Computed values

We ran r²SCAN on R-Nb2O5 (remark: without LO-TO splitting) and found that its top zone-centre optical mode is 826 1/cm. In experiments on it, the highest zone-centre phonon is 995 cm⁻¹ (N, 298 K).
We ran r²SCAN on HfB2O5 (space group P21/c) (at 300 K) and found that its heat-carrier mean free path (median) is 130 nm, its median group velocity of heat-carrying phonons is 4.1 km s⁻¹ and its median lifetime of heat-carrying phonons is 29 ps.
We ran r²SCAN on D022 TaPd3 and found that its electrical resistivity at 300 K is 9.8 μΩ·cm.
When mobile electrons in hexagonal Ba3MgSb2O9 (space group P63/mmc, #194) is calculated with r2SCAN with spin–orbit coupling, the peak τ-scaled power factor σS²/τ at 300 K is 2.6 ×10¹⁰ W/(m K² s), the peak τ-scaled power factor σS²/τ at 600 K is 7.4 ×10¹⁰ W/(m K² s) and the peak τ-scaled power factor σS²/τ at 900 K is 12 ×10¹⁰ W/(m K² s).
We ran PBEsol with spin–orbit coupling on W3Mo (space group Fm-3m) and found that its Eliashberg coupling constant λ is 0.28, its share of the total EPC constant due to the three lowest-frequency phonon branches is 25 %, its superconducting transition temperature is 0.00 K, its anisotropic Tc is 0.00 K, its electronic heat capacity coefficient renormalised by electron-phonon coupling is 4.9 mJ/(K² mol of formula units) and its spin-summed Fermi-level DOS is 0.41 per eV per atom.
We ran r²SCAN on alpha-Zr2O(PO4)2 and found that its one-dimensional rms displacement of Zr atoms at 0 K is 0.033 Å, its one-dimensional rms displacement of P atoms at 0 K is 0.039 Å and its one-dimensional rms displacement of O atoms at 0 K is 0.059 Å.
We ran r²SCAN on monoclinic GdTa3O9 (space group C2/m, #12) and found that its root mean square displacement (RMSD) of Gd along the crystallographic a axis at 298 K is 0.081 Å, its root-mean-square displacement of gadolinium atoms along b at 298 K is 0.064 Å, its r.m.s. amplitude of thermal vibration of Gd along the c-axis at T = 298 K is 0.062 Å, its root mean square displacement (RMSD) of Ta along the crystallographic a axis at 298 K is 0.054 Å, its root-mean-square displacement of tantalum atoms along b at 298 K is 0.057 Å and its r.m.s. amplitude of thermal vibration of Ta along the c-axis at T = 298 K is 0.055 Å.
We ran r2SCAN with spin–orbit coupling on monoclinic AgCuZrTe3 (space group C2/m, #12) (remark: The undoped crystal's own electrons and holes change the coefficient by 10 μV/K or more up to 10¹⁸ per cm³ at 300 K, up to 10¹⁹ at 600 K and up to 10²⁰ at 900 K, and the second set's often at heavier doping and lower temperature too. Those values hang on the gap, and on giving electrons and holes the same relaxation time. r2SCAN usually makes a gap too narrow. HSE06 gives these bands a gap of 0.54 eV) and found that its undoped Seebeck coefficient along the best-conducting direction at 300 K is 38 μV K⁻¹, its undoped Seebeck coefficient along the best-conducting direction at 600 K is -18 μV K⁻¹, its undoped Seebeck coefficient along the best-conducting direction at 900 K is -22 μV K⁻¹, its intrinsic S at T = 300 K along the principal axis with the second-largest σ is 200 μV K⁻¹, its intrinsic S at T = 600 K along the principal axis with the second-largest σ is 97 μV K⁻¹ and its intrinsic S at T = 900 K along the principal axis with the second-largest σ is 82 μV K⁻¹.